Simulation summary

HSE06 ΔSCF on r2SCAN+rVV10 geometries gives a surface Hf atom (bonded to 6 O, and to F of the adsorbate; 1.6 Å below the adsorbate-free surface's top heavy atom) beside reacted HF (split into F (on Hf) and H (on N)) on aminated monoclinic HfO2(001), with 3.8 bridging NH2 and 3.8 bridging OH per nm² (coverage 0.95 per nm²) (remark: its lab check passed, but had no case like this; the surface is metastable, as it has a lower form; its calibration, in a metal, may not carry over; other products may be lower; less sure for a transition metal in a compound) a binding energy E$_{b}$ of the hafnium 4f7/2 level with respect to the vacuum level of the surface without adsorbates (calibrated to one measured line) of 21.03 eV.